| crystal | symmetry | system | functional | remark | result |
|---|---|---|---|---|---|
| CsCuWS4 | No. 11 | - | r²SCAN+rVV10 | - | calculated lowest direct bandgap 1.99 eV; calculated fundamental gap including spin–orbit effects 1.63 eV |
| Rb2Sn2(NH3) | No. 14 | - | r²SCAN+rVV10 | - | ⟨V_Bader⟩(Rb) 31.4 Å3; ⟨V_Bader⟩(Sn) 48.0 Å3; ⟨V_Bader⟩(N) 20.1 Å3; ⟨V_Bader⟩(H) 4.7 Å3 |
| CaPb2IrO6 | No. 14 | - | hybrid DFT (HSE06) | - | calculated band-gap energy 0.65 eV |
| NaTlCa2Br6 | R3 | - | r²SCAN+rVV10 | - | calculated direct gap Eg,dir with spin-orbit coupling included 3.99 eV |
| Sr2Ag2F7 | No. 12 | - | hybrid DFT (HSE06) | - | largest sphere-integrated Ag moment magnitude 0.30 μB; largest sphere-integrated F moment magnitude 0.20 μB |
| Ni4Zn | No. 166 | - | DFT (r2SCAN) | - | interband imaginary permittivity ε″ at 0.5 eV 106; interband imaginary permittivity ε″ at 0.75 eV 52; interband imaginary permittivity ε″ at 1 eV 44; interband imaginary permittivity ε″ at 1.25 eV 40; interband imaginary permittivity ε″ at 1.5 eV 30; interband imaginary permittivity ε″ at 2 eV 21 |
| PmMo3(BO3)4 | No. 155 | - | r²SCAN+U | - | closest B–O contact distance 1.37 Å; closest Mo–O contact distance 2.11 Å; closest Pm–O contact distance 2.42 Å |
| CrGa2 | No. 123 | - | DFT (r2SCAN) | - | R(450 nm) 55 %; R(550 nm) 49 %; R(633 nm) 46 %; R(650 nm) 44 % |
| ScMg5Pt6 | No. 65 | - | DFT (r2SCAN) | - | N(EF) with SOC 0.24 per eV per atom; E_coh (SOC) 4.57 eV per atom |
| V2O3F2 | No. 2 | - | r²SCAN+U | - | ⟨V_Bader⟩(V) 7.0 Å3; ⟨V_Bader⟩(O) 12.1 Å3; ⟨V_Bader⟩(F) 12.3 Å3 |
| Nb9PdAs7 | No. 174 | - | DFT (r2SCAN) | - | bare Drude plasma energy 1.53 eV; lowest of the three principal unscreened plasma energies 1.16 eV; lowest plasmon energy 20.66 eV; fraction of incident sunlight absorbed by an opaque specimen 44 %; daylight transmittance of a 10 nm film 24 %; hyperbolic spectral bandwidth Δ(ħω) 0.00 eV |
| BaAlUO5 | No. 15 | - | r²SCAN+U | - | effective mass of electrons 4.30 m0 |
| BaCuAgAs2 | No. 119 | - | DFT (r2SCAN) | - | ⟨V_Bader⟩(Ba) 25.4 Å3; ⟨V_Bader⟩(Cu) 15.8 Å3; ⟨V_Bader⟩(Ag) 19.7 Å3; ⟨V_Bader⟩(As) 24.5 Å3 |
| BaPdSnSi2 | No. 107 | - | DFT (r2SCAN) | - | R(450 nm) 53 %; R(550 nm) 51 %; R(633 nm) 49 %; R(650 nm) 49 % |
| KLi4TlBi2 | No. 123 | - | DFT (r2SCAN) | - | calculated lowest direct bandgap 0.37 eV; calculated fundamental gap including spin–orbit effects 0.00 eV |
| TaNb2Ru | No. 123 | - | DFT (r2SCAN) | - | bare Drude plasma energy 5.81 eV; lowest of the three principal unscreened plasma energies 5.61 eV; lowest plasmon energy 14.10 eV; plasmonic figure of merit −ε′/ε″ at 633 nm 0.20; fraction of incident sunlight absorbed by an opaque specimen 31 %; daylight transmittance of a 10 nm film 11 % |
| Fe2GaAl | No. 139 | - | DFT (r2SCAN) | elastically unstable | C11 270 GPa; C12 0.1 GPa; C13 83.9 GPa; C33 286 GPa; C44 92.5 GPa; C66 -18.0 GPa |
| BaSnS2 | No. 26 | 119Sn Mössbauer effect | r²SCAN+rVV10 | - | Sn IS vs. CaSnO3 or SnO2 2.94 mm/s; Mössbauer quadrupole splitting of tin 1.87 mm/s; Vzz(Sn) -22.5 ×10²¹ V/m²; EFG asymmetry parameter η at the Sn site 0.16 |
| FeCrF6 | No. 148 | - | r²SCAN+U | - | m*_DOS (electrons) 9.9 m0; conduction band effective density of states Nc at 300 K 7.8e+20 cm⁻³; energy separation to the next conduction band of the same spin 0.00 eV; spin splitting between the conduction band edges 2.51 eV; effective hole mass 12 m0; mdh* 18 m0 |
| Nb-1212 (Sr2GdCu2NbO8) | No. 140 | 155Gd Mössbauer effect | DFT (r2SCAN) | - | Gd Mössbauer isomer shift with respect to a source in SmPd3 0.56 mm/s; Gd quadrupole coupling constant -2.43 mm/s; Vzz(Gd) -5.52 ×10²¹ V/m²; EFG asymmetry parameter η at the Gd site 0.00 |
| Mg2Hg2RuO6 | No. 12 | - | DFT (r2SCAN) | - | closest Ru–O contact distance 1.91 Å; closest Hg–O contact distance 2.00 Å; closest Mg–O contact distance 2.06 Å |
| RbLiMg2Cl6 | No. 15 | - | r²SCAN+rVV10 | - | effective hole mass along a direction 2° from the a axis 10 m0; hole effective mass along b 18 m0; hole effective mass mh* at 2° from the (001) normal 30 m0 |
| La3Au7Si4 | No. 12 | - | DFT (r2SCAN) | - | R(450 nm) 53 %; R(550 nm) 55 %; R(633 nm) 56 %; R(650 nm) 57 % |
| Cs4Rb3AgCl8 | No. 12 | - | DFT (r2SCAN) | - | non-SOC r2SCAN band gap 3.71 eV |
| Fe9Ga7O24 | No. 1 | - | r²SCAN+U | - | effective mass of electrons along the crystallographic a axis 4.1 m0 |
| Ca3SiO5 | No. 186 | - | hybrid DFT (HSE06) | - | calculated band-gap energy 4.37 eV |
| CsHfPS5 | No. 2 | - | r²SCAN+rVV10 shifted to the HSE06 gap | - | threshold energy for direct absorption of 1 per micrometer 3.30 eV; calculated optical absorption onset relative to Eg 0.32 eV; threshold energy for direct absorption of 10 per micrometer 3.48 eV; direct contribution to the absorption coefficient at 589 nm 0.00 per μm; ideal solar cell efficiency η (thickness L = 0.5 μm, direct absorption) 2.2 % |
| NaCl-type YS | - | - | DFT (r2SCAN) | - | real permittivity ε′ at 633 nm -7.7; absorptive part ε2 of the complex permittivity for 633 nm light 1.6 |
| Pd8InSb2 | No. 8 | - | DFT (r2SCAN) | - | magnitude of e²qQ/h at the Sb site 81.8 MHz; max. NQR freq. (Sb) 23.5 MHz |
| RbNaTiF6 | No. 149 | - | DFT (r2SCAN) | - | m*_DOS (electrons) 39 m0; conduction band effective density of states Nc at 300 K 6e+21 cm⁻³; energy separation to the next conduction band 0.00 eV; mdh* 44 m0; effective density of states at the valence band edge at 300 K 7.3e+21 cm⁻³; splitting of the top two valence bands 0.00 eV |
| C2H8N6NiS2 | No. 14 | - | r²SCAN+rVV10 | - | Ni 3d orbital occupancy per atom 8.7; centroid of the occupied Ni 3d PDOS (E_VBM = 0) -1.26 eV; C 2p orbital occupancy per atom 1.9; centroid of the occupied C 2p PDOS (E_VBM = 0) -6.26 eV; N 2p orbital occupancy per atom 3.8; centroid of the occupied N 2p PDOS (E_VBM = 0) -6.07 eV |
| HoPSeS3 | No. 2 | - | r²SCAN+rVV10 | - | mdh* 4.2 m0; effective density of states at the valence band edge at 300 K 2.2e+20 cm⁻³; splitting of the top two valence bands 0.30 eV |